We ran r²SCAN+rVV10 on the fluorinated monoclinic HfO2(001) surface bearing 7.6 bridging F/nm², after 2.8 O/nm² were each substituted by 2 F (1.05 nm² supercell) (remark: a rebuilt layer, which a real surface needn't reach; from a provisional projection; the starting surface has a lower form) and found that its mean ICOHP of the intact back bonds to F, O before the modification (surface Hf bonded to 1 F of the added atoms) is -4.18 eV and its mean ICOHP of the intact back bonds to F, O after the modification (surface Hf bonded to 1 F of the added atoms) is -4.46 eV.

We ran r²SCAN+rVV10 on a rearranged F-bearing amorphous Al2O3 surface in which 0.9 O atoms per nm² have each been replaced by 2 F (1.11 nm² supercell) (remark: from a provisional projection; one patch of a glass that a learned potential made) and found that its mean ICOHP of the intact back bonds to F, O before the modification (surface Al bonded to 1 F of the added atoms) is -5.48 eV and its mean ICOHP of the intact back bonds to F, O after the modification (surface Al bonded to 1 F of the added atoms) is -5.66 eV.

When fluorinated monoclinic-phase ZrO2(-111) in a rearranged configuration carrying F, with O atoms replaced at an areal density of 3.0 nm⁻², each by 2 F (1.33 nm² supercell) is calculated with r²SCAN+rVV10 (remark: a rebuilt layer, which a real surface needn't reach; from a provisional projection), the mean ICOHP of the intact back bonds to F, O before the modification (surface Zr bonded to 1 F of the added atoms) is -3.94 eV and the mean ICOHP of the intact back bonds to F, O after the modification (surface Zr bonded to 1 F of the added atoms) is -3.93 eV.

We ran r²SCAN+rVV10 on a restructured, fluorinated β-Ga2O3(010) surface bearing terminal and bridging fluorine, after uptake of 4.4 HF molecules per nm² (1.37 nm² supercell) (remark: a rebuilt layer, which a real surface needn't reach; from a provisional projection) and found that its mean ICOHP of the intact back bonds to F, O before the modification (surface Ga bonded to 1 F of the added atoms) is -4.49 eV and its mean ICOHP of the intact back bonds to F, O after the modification (surface Ga bonded to 1 F of the added atoms) is -4.59 eV.